Computed values

At the r2SCAN+U, with independent particles level, copper titanate (CuTiO3) (P-1) (gap: own, wavelength: 193, period: 100, width: 30, height: 150) shows a film RI at 193 nm of 2.42 and an Im(ñ) of the film at 193 nm of 1.06.
According to r2SCAN with the gap of HSE06, with independent particles, Cu3PS4 (I-42m) (gap: HSE06, wavelength: 193, period: 100, width: 30, height: 150) has a film RI at 193 nm of 2.49 and an Im(ñ) of the film at 193 nm of 1.18.
At the r2SCAN, with independent particles level, CoMn5S4 (Pm) (gap: own, wavelength: 193, period: 100, width: 30, height: 150) shows a film RI at 193 nm of 2.14 and an Im(ñ) of the film at 193 nm of 1.61.
At the r2SCAN with the gap of VASP's r2SCAN, with independent particles level, SiSeS (P3_221) (gap: own, wavelength: 193, period: 100, width: 30, height: 150) shows a film RI at 193 nm of 2.13 and an Im(ñ) of the film at 193 nm of 1.20.
At the r2SCAN with the gap of HSE06, with independent particles level, Mg2Cd2Te3I2 (I-4m2) (gap: HSE06, wavelength: 193, period: 100, width: 30, height: 150) shows a film RI at 193 nm of 2.16 and an Im(ñ) of the film at 193 nm of 1.72.
According to r2SCAN with the gap of HSE06, with independent particles, CoRuSi2 (P21) (gap: HSE06, wavelength: 193, period: 100, width: 30, height: 150) has a film RI at 193 nm of 2.86 and an Im(ñ) of the film at 193 nm of 2.32.
At the r2SCAN with the gap of HSE06, with independent particles level, Ba16Ga8TaNb7O48 (Fm-3m) (gap: HSE06, wavelength: 193, period: 100, width: 28, height: 150) shows a film RI at 193 nm of 2.22 and an Im(ñ) of the film at 193 nm of 1.15.
According to r2SCAN, with independent particles, Fe5TiO9 (P3c1) (gap: HSE06, wavelength: 193, period: 100, width: 30, height: 150) has a film RI at 193 nm of 1.63 and an Im(ñ) of the film at 193 nm of 1.37.